| compound | symmetry | system | theory | remark | result |
|---|---|---|---|---|---|
| the aqueous conversion of [Ru(NH3)3(H2O)4]⁴⁺ (capped trigonal prismatic, singlet) to [Ru(NH3)3(H2O)3]⁴⁺ (octahedral, triplet) | - | balanced by liquid water | ωB97M-V/SMD//B3LYP-D4 with 12 explicit outer waters and a learned potential's vibrations | not checked against measurements; unsure by about 10 kJ/mol | standard Gibbs energy change at 25 °C 1.0 kJ/mol |
| gaseous BaMe2 | - | name: dimethylbarium | binary-encounter-Bethe (BEB) theory on Hartree-Fock orbitals with an ωB97M-V threshold | this method missed its lab check; too low, as an outer core shell is left out | peak total electron-impact ionization cross section 13.2 Å² |
| a-SiO2 surface with an areal OH density of 4.1 × 10¹⁴ cm⁻² | - | reaction O-H* + Zr(NMe2)4 → O-Zr(NMe2)3* + HNMe2 (first ligand exchange), simulation box cross-sectional area: 1.45 nm2 | HSE06-D3(BJ)//r²SCAN+rVV10 | one patch of a glass that a learned potential made | calculated gap of the thin slab with its surface states (before the step) 7.32 eV; highest occupied level of the slab (before the step, relative to vacuum) -9.10 eV; lowest unoccupied level of the slab (before the step, relative to vacuum) -1.78 eV |
| Si(100)-(2×1), with one H on each dimer atom, after adding 2.5 HCl per nm² | - | one impact of a neutral 25 eV Ar atom, incident along the normal, on a line that passes 0.89 Å from H 0.8 Å below the top and 0.40 Å from Si 2.1 Å below the top, slab at 0 K, at the moment of the greatest force on the projectile | r²SCAN+rVV10 on r²SCAN geometries | not checked against measurements; one trajectory, not a mean | potential energy (relative to the slab at rest and the projectile far away) 11.54 eV |
| B at the coincidence interface of Ir(111) with N-terminated wurtzite AlN(000-1) | - | one solute atom per 0.77 nm², matched at 4:3 surface cells, rotated by 30°, AlN strained by 1% and 1% | PBEsol | the same calculation in r2SCAN missed its lab check; an idealized interface, with no sites tried inside the AlN; the fracture surfaces are metastable | Rice-Wang change in the work of separation per solute atom (negative if embrittling) (solute on the Ir fracture surface) -0.60 eV |
| Ti diffusion along the Σ7 (21-30)[0001] symmetric tilt grain boundary in hcp Ru | - | - | PBEsol | the same calculation in r2SCAN missed its lab check; may depend on the cell's width | activation energy including any defect formation (along [0001]) 2.94 eV; activation energy in the easiest direction minus the bulk's -2.39 eV; activation energy in the easiest direction minus the bulk's, plus the segregation energy -3.42 eV |
| AlN(0001) with three F for every four top Al atoms | - | reaction Al* + F* + Si(CH3)3(OCH3)(g) → Al(OCH3)* + SiF(CH3)3(g) at a top Al atom (originally bonded to 3 N and 3 F), periodic surface cell, 1.33 nm² in area | rev-vdW-DF2//r²SCAN+rVV10 | not checked against measurements; the polar slab has an unscreened field | reaction energy of the ligand's uptake -0.66 eV |
| added Fe atom in a-HfO2 | - | lowest-energy site per supercell, averaged over supercells | r2SCAN | not checked against measurements; a learned potential made the glass | transition level above valence band (+3/+2) 1.59 eV; transition level above valence band (+2/+1) 2.93 eV |
| HCOOH* → HCO* + OH* on the Rh(111) surface with 1.9 (EtCp) nm⁻² preadsorbed | - | slab area 1.57 × 10⁻¹⁴ cm² per cell | RPBE//rev-vdW-DF2 | the clean surface's cell may differ in width | energy of the transition state less that on the clean surface, both relative to the gas -0.15 eV |
| perovskite-type BaZrO3 co-doped on the Zr sublattice with 1 Sc and 1 Nb per 8 formula units | - | stress-free C2/m structure, most stable ordering found, pseudocubic frame with a ≤ b ≤ c | PBEsol | not checked against measurements | lattice constant a 4.159 Å; lattice constant b 4.159 Å; lattice constant c 4.159 Å; volume per formula unit 71.95 Å³; mean bond angle at the anions that join octahedra 173.1 degrees; largest deviation of a cell angle from 90° 0.1 degrees |
| Sr-Si co-doped h-BN-like GaN (4.17% Sr, 4.17% Si of cation sites), constrained to be planar | - | fully relaxed, single Ga44Sr2Si2N48 SQS | r²SCAN+rVV10 | not checked against measurements | energy relative to the wurtzite phase 489.6 meV per formula unit |
| clean TiN(100) slab | - | Ge atom (bonded to 4 Cl) of intact adsorbed GeCl4, adsorbed at an areal density of 0.86/nm² | PBEsol ΔSCF on r²SCAN+rVV10 geometries | not checked against measurements; partly dissociated, with a bond stretched by over 18%; a 3p hole stands in for the 3d one | core-level Ge 3d5/2 binding-energy shift (relative to Ge bonded to 4 Cl in gaseous GeCl4, after adding the adsorbate-free surface's work function) -5.61 eV |
| one H2O molecule on free-standing monolayer h-BN with a 13-atom hole (the three rings about one B) whose 9 rim atoms each carry one H | - | - | r²SCAN+rVV10 | - | zero-point correction to the energy relative to the free gas (at the transition state for passing through) 0.036 eV |
| NiSi2 | Fm-3m | C migration by the interstitial mechanism, at the highest saddle for diffusion in three dimensions, C next to 2 Si and 2 Ni | r2SCAN | - | vibrational energy ħω of C in the fixed host (lower of two modes across the path) 51 meV; vibrational energy ħω of C in the fixed host (higher of two modes across the path) 101 meV |
| 2H-molybdenum disulphide | - | interstitial hydrogen atom, total magnetic moment 1 μB for q = 0 and 0 μB for q = -1 | HISS | one charge would lose its carrier to a band; such values missed their lab check | relaxation energy (charge 0, from the geometry of charge -1) 0.10 eV; Huang Rhys factor (charge 0, from the geometry of charge -1) 5.1; effective phonon energy (charge 0, along the 0/-1 configuration coordinate) 20 meV; relaxation energy (charge -1, from the geometry of charge 0) 0.15 eV; Huang Rhys factor (charge -1, from the geometry of charge 0) 5.8; effective phonon energy (charge -1, along the 0/-1 configuration coordinate) 27 meV |
| dissociation of adsorbed MoF6 into adsorbed MoF5 and F on F-precovered Mo(321) (10.8 F atoms per nm²) | - | slab area 1.11 × 10⁻¹⁴ cm² per cell | harmonic transition-state theory on r²SCAN+rVV10//rev-vdW-DF2 | the same calculation in rev-vdW-DF2 missed its lab check on clean surfaces' barriers; any barrier to entering the layer is left out; may be too fast, as any rise to the separated fragments isn't counted | log10 of the reaction probability per collision from the gas (300 °C, if the layer doesn't block it) 0.0 |